| formula | space group | functional | remark | result |
|---|---|---|---|---|
| Ag2SnSe3 | Imm2 | HSE06 + spin-orbit coupling | - | hole effective mass along the heaviest direction 33 m₀; density of states effective mass of holes 1.2 m₀; N_v at room temperature 3.4e+19 per cm³ |
| Ca₃PtZn₃ | No. 12 | r²SCAN | - | mean net atomic charge of Ca from Bader analysis 1.34 e; mean net atomic charge of Pt from Bader analysis -1.69 e; mean net atomic charge of Zn from Bader analysis -0.78 e |
| CaEuTe₂ | No. 166 | r²SCAN+rVV10 | - | ρλ figure of merit along the worst transport axis 669 ×10⁻¹⁶ Ω m²; current spin polarization 100 % |
| phase Egg (AlSiO₃(OH)) | - | r²SCAN | - | electron effective mass in a direction tilted 8 degrees from the perpendicular to the ab plane 0.40 m₀; effective mass of electrons along the crystallographic b axis 0.44 m₀; electron mass 8° off the a-axis 0.45 m₀ |
| LaAg₂F₁₁ | No. 72 | r²SCAN shifted to the HSE06 gap | - | calculated absorption onset relative to the band gap 0.23 eV; lowest photon energy with direct absorption coefficient α_dir ≥ 10 μm⁻¹ 3.78 eV; optical absorption coefficient for vertical transitions at a wavelength of 589 nm 0.76 per μm; ideal solar conversion efficiency of a 0.5 micron thick PV cell without phonon-assisted absorption 13.4 % |
| K₂HoYTe₄ | No. 10 | r²SCAN+rVV10 shifted to the HSE06 gap | 4f levels left out | calculated absorption onset relative to the band gap 0.98 eV; lowest photon energy with direct absorption coefficient α_dir ≥ 10 μm⁻¹ 2.97 eV; optical absorption coefficient for vertical transitions at a wavelength of 589 nm 0.00 per μm; ideal solar conversion efficiency of a 0.5 micron thick PV cell without phonon-assisted absorption 3.5 % |
| Ag₂PbP₂O₇ (silver lead diphosphate) | No. 2 | r²SCAN | - | energy separation ΔE to the next valence band 0.04 eV |
| YAuAl₄Ge₂ | No. 166 | r²SCAN | - | calculated band gap with SOC 0.00 eV |
| BaAlGeF | No. 129 | r²SCAN | - | ω_p 1.48 eV; Fermi velocity v_F (rms) 3.80 ×10⁵ m/s; resistivity–mean free path product (ρλ) 101 ×10⁻¹⁶ Ω m²; lowest plasma frequency ω_p 0.09 eV; largest principal plasma frequency 1.81 eV; best-axis ρλ 67.3 ×10⁻¹⁶ Ω m² |
| SrZn3Ga2 | C2/m | r²SCAN | - | density of electronic states at ε_F 0.32 per eV per atom |
| PtAu₃Ga₂ | No. 36 | r²SCAN | - | atomic volume 16.9 Å3/atom |
| Ti₃Mo₂Zn | No. 65 | r²SCAN | - | zz component of the Mo electric-field-gradient tensor in its principal axis system -5.48 ×10²¹ V/m²; Mo-site field-gradient asymmetry parameter 0.94; magnitude of e²qQ/h at the Mo site 2.92 MHz; highest nuclear quadrupole resonance frequency of molybdenum 0.779 MHz; zz component of the Zn electric-field-gradient tensor in its principal axis system 2.95 ×10²¹ V/m²; Zn-site field-gradient asymmetry parameter 0.39 |
| MgNiRhSn | No. 216 | r²SCAN | - | calculated electronic band gap 0.00 eV |
| Sr₂MnZrSe₅ | No. 36 | r²SCAN+rVV10 | - | largest on-site spin moment (sphere-integrated) 4.11 Bohr magnetons; ΔE (lowest non-altermagnetic order minus lowest altermagnetic order) -40 meV per magnetic atom |
| CrPd14Sn | P4/mmm | r²SCAN | - | density of electronic states at ε_F 1.26 per eV per atom |
| MgIrPdZn | No. 47 | r²SCAN | - | zz component of the Mg electric-field-gradient tensor in its principal axis system 1.27 ×10²¹ V/m²; Mg-site field-gradient asymmetry parameter 0.44; magnitude of e²qQ/h at the Mg site 6.13 MHz; highest nuclear quadrupole resonance frequency of magnesium 1.77 MHz; zz component of the Pd electric-field-gradient tensor in its principal axis system -4.57 ×10²¹ V/m²; Pd-site field-gradient asymmetry parameter 0.59 |